Computed values

Task: estimate the r²SCAN result for GaNaH4 in P6222.
Answer: E_form -0.2 eV per atom

Task: estimate the GGA-PBE result for pyrite-type SiP2 in Pa-3 (spin polarization neglected).
Answer: E_form -0.1 eV per atom

Task: estimate the GGA-PBE result for Ta2Hf3Mn2O13 in C2/m.
Answer: E_form -2.8 eV per atom

Q: What does r²SCAN give for CdLaCsTe3 in R3m?
A: The E_form is -1.3 eV per atom.

Q: What does GGA-PBE give for I in Immm?
A: The E_form is 0.1 eV per atom.

Task: estimate the r2SCAN+U result for NiTcO3 in R-3.
Answer: E_form -1.5 eV per atom

Q: What does r2SCAN+U give for ZnCo3O4 in Pm?
A: The E_form is -1.3 eV per atom.

Task: estimate the r²SCAN result for CaF2 in Pnma (no spin).
Answer: E_form -4.2 eV per atom
Experiment gives CaF2 (Fm-3m) a formation enthalpy of -290.3 kcal/mol.